DFT results

Within DFT-LDA, Ti<sub>2</sub>FeN (P6<sub>3</sub>/mmc, hexagonal) (remark: doubtful) is found to have an isotropic shear modulus μ (Hill approximation) of 82.12 GPa, a VRH-averaged elastic modulus E of 220.8 GPa, a single-crystal elastic constant C11 of 429.4 GPa, a single-crystal elastic constant C12 of 136.1 GPa, a single-crystal elastic constant C13 of 142.7 GPa and a single-crystal elastic constant C33 of 429.8 GPa.

Within vdW-DF2, Ta3FeNi (Cmme) is found to have a magnetization M of 0.28 μ_B/atom.

Within LDA (VWN), RbErS<sub>2</sub> (R-3m, rhombohedral) (at 6 GPa) is found to have a magnetization M of 0.75 μ_B/atom.

Within r²SCAN, Ba6MgHg (I4/mmm) is found to have a density of electronic states g(E) within roughly 0.2 eV on either side of the Fermi level of 1.253 states/eV per atom, an isotropic shear modulus μ (Hill approximation) of 7.67 GPa, a VRH-averaged elastic modulus E of 18.82 GPa, a single-crystal elastic constant C11 of 21.99 GPa, a single-crystal elastic constant C12 of 7.77 GPa and a single-crystal elastic constant C13 of 6.96 GPa.

Sr<sub>3</sub>Mg<sub>2</sub>P<sub>4</sub> (C2/m, monoclinic) (-1% biaxial strain in the (100) plane) was studied in r²SCAN, where its first-shell Sr bond distance (max.) equals 3.634 Å and its strain along the (100) plane normal equals 0.453 %.

CoNiCu<sub>3</sub> (Imm2, orthorhombic) was studied in OFR2, where its calculated E<sub>g</sub> equals 0.00 eV.

MnFe<sub>3</sub>Al<sub>2</sub> (Cmmm, orthorhombic) (at 8 GPa) was studied in PBEsol+DMFT, where its largest screened d-shell local moment in the paramagnetic phase equals 1.653 Bohr magnetons, its largest equal-time local magnetic moment of any d shell equals 2.427 Bohr magnetons and its quasiparticle mass renormalization equals 2.629.

Within GLLB-SC, HP1-silicon disulfide (-1.2% uniaxial strain along [001]) is found to have a m<sub>e</sub>* of 0.69 m0.

AgCdSbS<sub>4</sub> (I-4, tetragonal) (on the lattice of AgCdPS4) was studied in RS-DDH, where its calculated direct gap E<sub>g</sub>,dir equals 2.238 eV.

Within OFR2, Mg3NbAu4 (P4/mmm) is found to have a formation enthalpy of -0.43 eV per atom.

CaSnC2O6 (R-3) was studied in DFT-LDA, where its onset of the high-absorption region (α ≥ 10/μm) equals 3.451 eV, its R(589 nm) equals 13.06 %, its index of refraction n for 589 nm light equals 2.132, its imaginary part of the refractive index at 589 nm equals 0.000, its index of refraction n for 193 nm light equals 2.305 and its imaginary part of the refractive index at 193 nm equals 1.027.

orthorhombic lanthanum cuprate (-1% biaxial strain in the (001) plane) was studied in r²SCAN, where its a equals 5.258 Å, its cell parameter along the b axis equals 12.99 Å, its unit cell dimension c equals 5.539 Å, its ρ<sub>calc</sub> equals 7.115 g/cm^3, its mean distance to the closest neighbouring atom equals 2.143 Å and its shortest O–X distance (X in the first shell) equals 1.914 Å. Measurements on La2CuO4 (Cmce) find a = 3.8 Å (on the paper's own axes). Measurements on unstrained La2CuO4 (Cmce) find a density of 7.03 g/cm³ (single crystal, annealed in N2).

Within PET-OMAD-S (machine-learned potential), stannite Cu<sub>2</sub>HgSnS<sub>4</sub> (at 8 GPa) is found to have an atomic volume of 19.0 Å3/atom.

Within r²SCAN, Mn<sub>2</sub>FePtNi<sub>8</sub> (Cm, monoclinic) (-0.8% biaxial strain in the (100) plane) is found to have a magnetization M of 1.36 μ_B/atom.

Co<sub>3</sub>Zn (R-3m, rhombohedral) was studied in PET-OMat-S (machine-learned potential), where its atomic volume equals 11.5 Å3/atom.

LaLuP2 (R-3m) (P2/m order with 50% unlike pairs) was studied in GGA-PBEsol, where its energy relative to the ordered R-3m structure equals -0.001 meV atom⁻¹.